Calculated properties

crystal  symmetry  case  theory  remark  result
Hf₃C₂N (010) surface  Immm, orthorhombic  d_slab = 9.1 Å  DFT-PBEsol  -  surface energy σ 1.86 J/m²
AuCuSn₂  P3̄m1, trigonal  -  DFT-PBE  without LO-TO splitting  highest optical phonon frequency at Γ 193 cm-1
RhCoAl2  P4/mmm  Pd substituting for Rh, 25% Pd  DFT-PBEsol  -  DOS near EF (about ±0.4 eV) 0.411 states/eV per atom; spin polarisation of the electronic states near the Fermi level 15.32 %; total magnetic moment per cell 1.605 Bohr magnetons; largest atomic spin magnetic moment 0.445 Bohr magnetons
Cd3Hg2S4Se  R3m  (11-20) surface, 8.5 Å film  PBEsol+D3  -  VBM depth below vacuum 5.68 eV
MgCd₂ZnS₄ (010) surface  Cm, monoclinic  d_slab = 8.0 Å  PBEsol+D3  -  conduction band minimum below the vacuum level 3.78 eV
magnesium oxide (MgO)  Fm3̄m, cubic  Al substitutional on Mg (Al_Mg), on 1 of 27 sublattice sites  DFT-r2SCAN  -  unit cell dimension a 4.210 Å; average bond length at the dopant site (6 nearest neighbors) 1.983 Å; per-atom volume change ΔV/V0 1.099 %
ScNi₂Si₂ (100) surface  I4/mmm, tetragonal  d_slab = 3.8 Å  DFT-PBE  -  mean nearest-neighbour distance 2.308 Å; film thickness t from the outermost nuclear positions 2.435 Å; separation of the closest pair of atoms 2.233 Å
In₅P₄As  Cm, monoclinic  neutral In-site vacancy (V_In) (site 4 of 5), pure-element reservoirs, 30-atom supercell  DFT-PBEsol  -  energy of formation 4.21 eV
BaCoNiAs₂  I4̄m2, tetragonal  -  DFT (LDA)  -  magnetization M 0.11 μB per atom
PtPdSi₂ (100) surface  Pmn2₁, orthorhombic  d_slab = 3.5 Å  AM05  -  work function φ 4.83 eV
rhombohedral Bi2Se3  R-3m  sheet, 2 layers  DFT (LDA)  -  VBM depth below vacuum 5.76 eV
Sn₃SiGe₅C₉  P31m, trigonal  Sb substitutional on Sn (Sb_Sn), on 1 of 6 sublattice sites  DFT-PBEsol  -  unit cell dimension a 5.753 Å; length of lattice vector c 8.207 Å; average bond length at the dopant site (4 nearest neighbors) 2.109 Å; per-atom volume change ΔV/V0 -0.146 %